Computed values

We ran r2SCAN on KOTl [C2/m] (+1.6% axial strain in the [100] direction) and found that its mean electron mass is 0.42 m_e.
We ran PBEsol+SOC on CoLu [Cmcm] and found that its computed band gap is 0.0 eV.